Calculated properties

DFT (r2SCAN) predicts that Sc3TiAl8 (R3m) has an elastic stiffness C11 of 212 GPa, an elastic stiffness C12 of 41.8 GPa, an elastic stiffness C13 of 44.9 GPa, an elastic stiffness C33 of 204 GPa, an elastic stiffness C44 of 88.5 GPa and an elastic stiffness C14 of 4.7 GPa.
r²SCAN+rVV10 gives KTlBr4 (Pnna) an elastic stiffness C11 of 25.9 GPa, an elastic stiffness C12 of 9.8 GPa, an elastic stiffness C13 of 10.1 GPa, an elastic stiffness C22 of 20.3 GPa, an elastic stiffness C23 of 9.0 GPa and an elastic stiffness C33 of 23.5 GPa.
r²SCAN+rVV10 gives C20H24CuN18O8 (P-1) an elastic stiffness C44 of 7.1 GPa, an elastic stiffness C55 of 7.0 GPa, an elastic stiffness C66 of 9.2 GPa, an elastic stiffness C14 of 0.4 GPa, an elastic stiffness C15 of 3.0 GPa and an elastic stiffness C16 of -3.6 GPa.
DFT (r2SCAN) predicts that SrMg2Ag (Cmcm) has an elastic stiffness C11 of 51.1 GPa, an elastic stiffness C12 of 25.0 GPa, an elastic stiffness C13 of 30.6 GPa, an elastic stiffness C22 of 42.3 GPa, an elastic stiffness C23 of 17.9 GPa and an elastic stiffness C33 of 59.4 GPa.
DFT (r2SCAN) gives Y2ScMg8 (C2/m) an elastic stiffness C44 of 34.6 GPa, an elastic stiffness C55 of 11.7 GPa, an elastic stiffness C66 of 30.6 GPa, an elastic stiffness C15 of -19.7 GPa, an elastic stiffness C25 of 5.4 GPa and an elastic stiffness C35 of 16.3 GPa.
r²SCAN+rVV10 predicts that HI3O8 (P21/c) has an elastic stiffness C44 of 18.9 GPa, an elastic stiffness C55 of 23.4 GPa, an elastic stiffness C66 of 22.1 GPa, an elastic stiffness C15 of 6.8 GPa, an elastic stiffness C25 of -2.5 GPa and an elastic stiffness C35 of 16.7 GPa.
DFT (r2SCAN) gives Nb3W4Cr (P4/mmm) an elastic stiffness C11 of 420 GPa, an elastic stiffness C12 of 171 GPa, an elastic stiffness C13 of 170 GPa, an elastic stiffness C33 of 423 GPa, an elastic stiffness C44 of 76.7 GPa and an elastic stiffness C66 of 77.4 GPa.
r²SCAN+U gives Cs2VF6 (Cmcm) an elastic stiffness C11 of 54.2 GPa, an elastic stiffness C12 of 22.9 GPa, an elastic stiffness C13 of 16.6 GPa, an elastic stiffness C22 of 37.3 GPa, an elastic stiffness C23 of 17.3 GPa and an elastic stiffness C33 of 41.8 GPa.
DFT (r2SCAN) predicts that Ti3Pt2Ga (P4/mmm) has an elastic stiffness C11 of 336 GPa, an elastic stiffness C12 of 58.0 GPa, an elastic stiffness C13 of 115 GPa, an elastic stiffness C33 of 277 GPa, an elastic stiffness C44 of 111 GPa and an elastic stiffness C66 of 52.0 GPa.
DFT (r2SCAN) predicts that NiPtGa (Pnma) has an elastic stiffness C11 of 320 GPa, an elastic stiffness C12 of 167 GPa, an elastic stiffness C13 of 123 GPa, an elastic stiffness C22 of 277 GPa, an elastic stiffness C23 of 213 GPa and an elastic stiffness C33 of 249 GPa.
r²SCAN+rVV10 predicts that FeVSe4 (Cm) has an elastic stiffness C11 of 34.4 GPa, an elastic stiffness C12 of 31.2 GPa, an elastic stiffness C13 of 25.2 GPa, an elastic stiffness C22 of 102 GPa, an elastic stiffness C23 of 23.2 GPa and an elastic stiffness C33 of 99.4 GPa.
DFT (r2SCAN) gives Y4Zn2S (C2/m) an elastic stiffness C11 of 82.7 GPa, an elastic stiffness C12 of 54.7 GPa, an elastic stiffness C13 of 49.0 GPa, an elastic stiffness C22 of 110 GPa, an elastic stiffness C23 of 32.5 GPa and an elastic stiffness C33 of 118 GPa.
DFT (r2SCAN) gives Au2InAl2 (P63/mmc) an elastic stiffness C11 of 127 GPa, an elastic stiffness C12 of 99.4 GPa, an elastic stiffness C13 of 76.0 GPa, an elastic stiffness C33 of 163 GPa and an elastic stiffness C44 of 47.1 GPa.
DFT (r2SCAN) predicts that Cu6Zn3Sn3Se4S8 (Cm) has an elastic stiffness C46 of 0.0 GPa.
DFT (r2SCAN) predicts that IrPtSi2 (Pmc21) has an elastic stiffness C11 of 316 GPa, an elastic stiffness C12 of 161 GPa, an elastic stiffness C13 of 125 GPa, an elastic stiffness C22 of 350 GPa, an elastic stiffness C23 of 127 GPa and an elastic stiffness C33 of 433 GPa.
DFT (r2SCAN) predicts that MgVRuIr (F-43m) has an elastic stiffness C11 of 398 GPa, an elastic stiffness C12 of 141 GPa and an elastic stiffness C44 of 113 GPa.
DFT (r2SCAN) gives Ti3VGa2 (Cmmm) an elastic stiffness C11 of 185 GPa, an elastic stiffness C12 of 80.0 GPa, an elastic stiffness C13 of 106 GPa, an elastic stiffness C22 of 199 GPa, an elastic stiffness C23 of 79.6 GPa and an elastic stiffness C33 of 150 GPa.
DFT (r2SCAN) gives zinc diarsenide (P43212) an elastic stiffness C11 of 99.2 GPa, an elastic stiffness C12 of 46.9 GPa, an elastic stiffness C13 of 39.5 GPa, an elastic stiffness C33 of 103 GPa, an elastic stiffness C44 of 36.4 GPa and an elastic stiffness C66 of 51.7 GPa.
DFT (r2SCAN) predicts that AgPd(SO4)2 (C2/m) has an elastic stiffness C46 of -2.1 GPa.
DFT (r2SCAN) gives V2Mn3Al (P4/mmm) an elastic stiffness C11 of 160 GPa, an elastic stiffness C12 of 55.1 GPa, an elastic stiffness C13 of 43.9 GPa, an elastic stiffness C33 of 168 GPa, an elastic stiffness C44 of 96.0 GPa and an elastic stiffness C66 of 102 GPa.
DFT (r2SCAN) predicts that Cu6ZnGe (P-6m2) has an elastic stiffness C11 of 212 GPa, an elastic stiffness C12 of 134 GPa, an elastic stiffness C13 of 95.8 GPa, an elastic stiffness C33 of 255 GPa and an elastic stiffness C44 of 44.8 GPa.
r²SCAN+rVV10 gives Tl3InO3 (P21/m) an elastic stiffness C44 of 7.6 GPa, an elastic stiffness C55 of 12.8 GPa, an elastic stiffness C66 of 20.8 GPa, an elastic stiffness C15 of 3.9 GPa, an elastic stiffness C25 of 1.4 GPa and an elastic stiffness C35 of -0.8 GPa.
DFT (r2SCAN) gives La3Os2O10 (C2/m) an elastic stiffness C11 of 217 GPa, an elastic stiffness C12 of 98.1 GPa, an elastic stiffness C13 of 97.5 GPa, an elastic stiffness C22 of 280 GPa, an elastic stiffness C23 of 114 GPa and an elastic stiffness C33 of 138 GPa.
r²SCAN+rVV10 gives Sc2HfTe4 (C2/m) an elastic stiffness C46 of 4.3 GPa.